First-principles data

UV2Al20 [Fd-3m], (100) surface, ending in 2 Al over UAl4 | r²SCAN | E_vac − EF 4.15 eV
Cr₃CAs(001) surface [Cmcm, #63], terminated by Cr over C | r²SCAN | E_vac − EF 4.30 eV
Sc₃P(100) surface [Pnma, #62], terminated by P over 2 Sc | r²SCAN | E_vac − EF 3.10 eV
CuS2 [Pa-3], (100) surface, ending in S over Cu | r²SCAN | E_vac − EF 5.31 eV
GaMg₄Sr(010) surface [Cmcm, #63], terminated by Mg over Sr | r²SCAN | E_vac − EF 3.10 eV
Ga₄PdRhSr₂(100) surface [Amm2, #38], terminated by Ga over SrPd | r²SCAN | E_vac − EF 3.88 eV
Heusler InTiCu₂(111) surface, terminated by In over Cu | r²SCAN | E_vac − EF 4.28 eV
W₅Ge₃(100) surface [I4/mcm, #140], terminated by W over Ge | r²SCAN | E_vac − EF 4.19 eV
ScCo2Si2 [I4/mmm], (101) surface, ending in Sc over Co | r²SCAN | E_vac − EF 3.13 eV
In₂AuNi(10-11) surface [P-3m1, #164], terminated by In over Au | r²SCAN | E_vac − EF 4.09 eV
IrRu₇O₁₆(011) surface [Immm, #71], terminated by half a plane of Ru over O, RuO₂, O, Ru, O, RuO₂, O, Ru, O and IrO₂ | r²SCAN | E_vac − EF 4.99 eV
SnFe₃Ge(01-12) surface [R-3m, #166], terminated by FeGe over 2 Fe | r²SCAN | E_vac − EF 4.56 eV
AlGa₂Co₃(100) surface [P4/mmm, #123], terminated by 3 Co over Ga₂Al | r²SCAN | E_vac − EF 4.40 eV
Fe3Al2Si4 [Cmcm], (010) surface, ending in Si over 2 Al | r²SCAN | E_vac − EF 3.90 eV
PbPdYb(11-20) surface [P-62m, #189], terminated by 2 Pb over 3 Pd | r²SCAN | E_vac − EF 3.95 eV
InCu₂Gd₂(110) surface [P4/mbm, #127], terminated by Gd over 2 In | r²SCAN | E_vac − EF 3.45 eV
Al₄Ir₃Mn(010) surface [Pmmm, #47], terminated by Ir₂Al₂ over MnIrAl₂ | r²SCAN | E_vac − EF 4.69 eV
Cr₂Hf₂C₃(31-1) surface [C2/m, #12], terminated by Cr over Hf₂C₃ | r²SCAN | E_vac − EF 3.87 eV
BaMgInAl2 [Imm2], (011) surface, ending in half a plane of Ba over Al | r²SCAN | E_vac − EF 2.52 eV
Ni₄GdB(10-11) surface [P6/mmm, #191], terminated by Ni over Ni and 2 Ni | r²SCAN | E_vac − EF 4.49 eV
Tl₃La₅(110) surface [I4/mcm, #140], terminated by 2 La over Tl | r²SCAN | E_vac − EF 2.91 eV
CuLaSi(10-10) surface [P6₃/mmc, #194], terminated by half a plane of La over CuSi | r²SCAN | E_vac − EF 1.82 eV
Cu₂ErSi₂(101) surface [I4/mmm, #139], terminated by Er over Cu | r²SCAN | E_vac − EF 2.61 eV
monoclinic cobalt monogermanide(010) surface, terminated by CoGe over CoGe | r²SCAN | E_vac − EF 4.92 eV